DFT results

crystal  space group  method  result
LuPdGe  Imm2, No. 44  DFT (r2SCAN)  plasma frequency ωp 3.14 eV; root mean square (RMS) electron velocity on the Fermi surface 4.52 ×10⁵ m/s; ρλ 25.9 ×10⁻¹⁶ Ω m²; lowest plasma frequency ωp 2.19 eV; maximum plasma frequency 4.08 eV; resistivity–mean free path product along the best axis 14.4 ×10⁻¹⁶ Ω m²
Ba3Pd2O7  I4/mmm, No. 139  DFT (r2SCAN)  plasma frequency ωp 3.60 eV; root mean square (RMS) electron velocity on the Fermi surface 3.70 ×10⁵ m/s; ρλ 17.9 ×10⁻¹⁶ Ω m²; lowest plasma frequency ωp 0.29 eV; maximum plasma frequency 4.41 eV; resistivity–mean free path product along the best axis 12.0 ×10⁻¹⁶ Ω m²
MnTaTe4  P-3m1  r2SCAN+rVV10  plasma frequency ωp 3.01 eV; root mean square (RMS) electron velocity on the Fermi surface 4.56 ×10⁵ m/s; ρλ 26.8 ×10⁻¹⁶ Ω m²; lowest plasma frequency ωp 1.13 eV; maximum plasma frequency 3.61 eV; resistivity–mean free path product along the best axis 19.3 ×10⁻¹⁶ Ω m²
Zr6Co5Cu  Immm, No. 71  DFT (r2SCAN)  plasma frequency ωp 4.16 eV; root mean square (RMS) electron velocity on the Fermi surface 4.55 ×10⁵ m/s; ρλ 13.9 ×10⁻¹⁶ Ω m²; lowest plasma frequency ωp 4.07 eV; maximum plasma frequency 4.21 eV; resistivity–mean free path product along the best axis 13.4 ×10⁻¹⁶ Ω m²
Ta5Al3  C2/m, No. 12  DFT (r2SCAN)  plasma frequency ωp 2.67 eV; root mean square (RMS) electron velocity on the Fermi surface 2.93 ×10⁵ m/s; ρλ 22.1 ×10⁻¹⁶ Ω m²; lowest plasma frequency ωp 2.16 eV; maximum plasma frequency 3.46 eV; resistivity–mean free path product along the best axis 14.9 ×10⁻¹⁶ Ω m²
Ta3Al2C  P4_132, No. 213  DFT (r2SCAN)  plasma frequency ωp 2.20 eV; root mean square (RMS) electron velocity on the Fermi surface 3.15 ×10⁵ m/s; ρλ 34.0 ×10⁻¹⁶ Ω m²
La2PdAg3Sn4  P-4m2, No. 115  DFT (r2SCAN)  plasma frequency ωp 4.25 eV; root mean square (RMS) electron velocity on the Fermi surface 6.20 ×10⁵ m/s; ρλ 17.9 ×10⁻¹⁶ Ω m²; lowest plasma frequency ωp 3.30 eV; maximum plasma frequency 4.66 eV; resistivity–mean free path product along the best axis 15.0 ×10⁻¹⁶ Ω m²
FeRhCu2  I-4m2, No. 119  DFT (r2SCAN)  plasma frequency ωp 5.48 eV; root mean square (RMS) electron velocity on the Fermi surface 5.40 ×10⁵ m/s; ρλ 10.5 ×10⁻¹⁶ Ω m²; lowest plasma frequency ωp 5.04 eV; maximum plasma frequency 6.27 eV; resistivity–mean free path product along the best axis 7.04 ×10⁻¹⁶ Ω m²
Ca5Mg2Ga  Pbam  DFT (r2SCAN)  plasma frequency ωp 2.76 eV; root mean square (RMS) electron velocity on the Fermi surface 3.50 ×10⁵ m/s; ρλ 24.7 ×10⁻¹⁶ Ω m²; lowest plasma frequency ωp 2.59 eV; maximum plasma frequency 2.89 eV; resistivity–mean free path product along the best axis 22.4 ×10⁻¹⁶ Ω m²
Sr2NiAuN  P4/mmm, No. 123  DFT (r2SCAN)  plasma frequency ωp 3.31 eV; root mean square (RMS) electron velocity on the Fermi surface 4.40 ×10⁵ m/s; ρλ 21.2 ×10⁻¹⁶ Ω m²; lowest plasma frequency ωp 2.82 eV; maximum plasma frequency 4.13 eV; resistivity–mean free path product along the best axis 12.6 ×10⁻¹⁶ Ω m²
La3YGe2C  Immm, No. 71  DFT (r2SCAN)  plasma frequency ωp 1.13 eV; root mean square (RMS) electron velocity on the Fermi surface 3.22 ×10⁵ m/s; ρλ 138 ×10⁻¹⁶ Ω m²; lowest plasma frequency ωp 1.08 eV; maximum plasma frequency 1.20 eV; resistivity–mean free path product along the best axis 130 ×10⁻¹⁶ Ω m²
NaSr2OsO6  P2_1/c, No. 14  DFT (r2SCAN)  plasma frequency ωp 0.32 eV; root mean square (RMS) electron velocity on the Fermi surface 0.68 ×10⁵ m/s; ρλ 357 ×10⁻¹⁶ Ω m²; lowest plasma frequency ωp 0.23 eV; maximum plasma frequency 0.37 eV; resistivity–mean free path product along the best axis 287 ×10⁻¹⁶ Ω m²
SrCaSn3  Cmcm, No. 63  DFT (r2SCAN)  plasma frequency ωp 3.04 eV; root mean square (RMS) electron velocity on the Fermi surface 6.51 ×10⁵ m/s; ρλ 36.1 ×10⁻¹⁶ Ω m²; lowest plasma frequency ωp 1.88 eV; maximum plasma frequency 3.48 eV; resistivity–mean free path product along the best axis 27.1 ×10⁻¹⁶ Ω m²
Ba2MgCu3Sn4  P-4m2, No. 115  DFT (r2SCAN)  plasma frequency ωp 4.43 eV; root mean square (RMS) electron velocity on the Fermi surface 6.60 ×10⁵ m/s; ρλ 17.2 ×10⁻¹⁶ Ω m²; lowest plasma frequency ωp 3.24 eV; maximum plasma frequency 4.92 eV; resistivity–mean free path product along the best axis 13.9 ×10⁻¹⁶ Ω m²
Ba2GaSn4  P21/m  DFT (r2SCAN)  plasma frequency ωp 2.32 eV; root mean square (RMS) electron velocity on the Fermi surface 5.17 ×10⁵ m/s; ρλ 49.3 ×10⁻¹⁶ Ω m²; lowest plasma frequency ωp 1.40 eV; maximum plasma frequency 3.27 eV; resistivity–mean free path product along the best axis 26.3 ×10⁻¹⁶ Ω m²
CaLaZn3  Cmcm, No. 63  DFT (r2SCAN)  plasma frequency ωp 3.02 eV; root mean square (RMS) electron velocity on the Fermi surface 3.15 ×10⁵ m/s; ρλ 18.8 ×10⁻¹⁶ Ω m²; lowest plasma frequency ωp 2.12 eV; maximum plasma frequency 3.88 eV; resistivity–mean free path product along the best axis 11.6 ×10⁻¹⁶ Ω m²